Calculated properties

Compound & Space group & Functional & Cell volume per atom [Å³ per atom] \\
\hline
AlIn$_2$N$_5$Y$_2$ & Imm2, #44 & DFT-PBE & 13 \\